Calculated properties

rev-vdW-DF2 run on H2O* → OH* + H* on Ir(211) already carrying 1.8 × 10¹⁴ CH2CHCH2/cm², simulation cell of 1.09 nm² in the surface plane (remark: this method missed its lab check on clean surfaces' barriers) finished: activation barrier from the adsorbed reactant = 0.47 eV, reverse activation barrier from the separately adsorbed products = 1.21 eV, energy of the transition state less that on the clean surface, both relative to the gas = 0.01 eV
r2SCAN+rVV10//rev-vdW-DF2 run on the reaction MoF5* → MoF4* + F* on Si-terminated Mo3Si(110) precovered with 14.8 H per nm², 1.35 nm² cell (remark: the same calculation in rev-vdW-DF2 missed its lab check on clean surfaces' barriers; the layer rearranges into a higher form than its reference, and a lower one may exist; it may split as it lands; further bonds break past the saddle) finished: activation barrier from the adsorbed reactant = 0.43 eV
r2SCAN+rVV10//rev-vdW-DF2 run on H abstraction from adsorbed AlH2(N(CH3)2), giving AlH(N(CH3)2)* + H*, on Al/Ru-terminated RuAl(110) (remark: the same calculation in rev-vdW-DF2 missed its lab check; the slab's lower magnetic state isn't used) finished: activation barrier from the adsorbed reactant = 0.05 eV, energy of the transition state relative to the gas-phase reactant = -4.27 eV
rev-vdW-DF2 run on CO_ads → C_ads + O_ads on Mo(110) (F precoverage = 10.7 nm⁻²), simulation cell of 1.12 nm² in the surface plane (remark: this method missed its lab check on clean surfaces' barriers; the layer rearranges into a higher form than its reference, and a lower one may exist; the layer has a lower arrangement that the search missed) finished: activation barrier from the adsorbed reactant = 1.08 eV
rev-vdW-DF2 run on elementary step CH3CH* + * → CH2CH* + H* on NiAl(100) with Al termination (remark: this method missed its lab check) finished: activation barrier from the adsorbed reactant = 0.98 eV
RPBE//rev-vdW-DF2 run on reaction Mo(C6H6)2* → Mo(C6H6)* + C6H6* on Si-terminated tetragonal MoSi2(112) precovered with 1.2 C6H6 per nm², simulation cell of 1.65 nm² in the surface plane (remark: an adsorbed state may be short-lived; the path may rise further; only an estimate, as no saddle converged; the reactant is unbound in this method, so this means little) finished: activation barrier from the adsorbed reactant = 0.16 eV
RPBE//rev-vdW-DF2 run on RhF6* → RhF5* + F* on Rh(111) already carrying 5.0 × 10¹⁴ C2H5/cm², simulation cell of 1.01 nm² in the surface plane finished: activation barrier from the adsorbed reactant = 0.79 eV
RPBE//rev-vdW-DF2 run on reaction H2* → 2 H* on Al/Cu-terminated η2-CuAl(001) (axes b < c < a) finished: activation barrier from the adsorbed reactant = 0.63 eV, energy of the transition state relative to the gas-phase reactant = 0.64 eV
RPBE//rev-vdW-DF2 run on surface reaction SiH3N(CH3)2(a) → N(CH3)2(a) + SiH3(a) on Si-terminated NbSi2(10-12) with I preadsorbed at 5.2 atoms nm⁻², simulation cell of 1.53 nm² in the surface plane (remark: an adsorbed state may be short-lived; the layer rearranges into a higher form than its reference, and a lower one may exist; further bonds break past the saddle; the reactant is unbound in this method, so this means little) finished: activation barrier from the adsorbed reactant = 1.33 eV
optB88-vdW//rev-vdW-DF2 run on reaction Ni(CH3N(CH2)CH2CH(CH3)O)(dmap)* → Ni(dmap)* + CH3N(CH2)CH2CH(CH3)O* on Ni(111), dmap: 1-dimethylamino-2-propoxide (remark: the same calculation in rev-vdW-DF2 missed its lab check; the barrier may be too low, as DFT didn't follow the whole path) finished: activation barrier from the adsorbed reactant = 0.74 eV
optB88-vdW//rev-vdW-DF2 run on the reaction HCl* → Cl* + H* on Ru/Si-terminated CsCl-type RuSi(110) precovered with 8.2 Cl per nm², 0.97 nm² cell (remark: the same calculation in rev-vdW-DF2 missed its lab check on clean surfaces' barriers; the surface itself rearranges; the layer has a lower arrangement that the search missed; the layer rearranges into a higher form than its reference, and a lower one may exist; the search may have missed a lower arrangement of the layer) finished: activation barrier from the adsorbed reactant = 0.59 eV
rev-vdW-DF2 run on reaction CO* → C* + O* on Ni-terminated δ-Ni2Si(100) (axes b < a < c) precovered with 5.7 CO per nm², simulation cell of 1.05 nm² in the surface plane (remark: this method missed its lab check on clean surfaces' barriers) finished: activation barrier from the adsorbed reactant = 2.10 eV, reverse activation barrier from the separately adsorbed products = 0.63 eV, energy of the transition state relative to the gas-phase reactant = 0.61 eV, energy of the transition state less that on the clean surface, both relative to the gas = 0.16 eV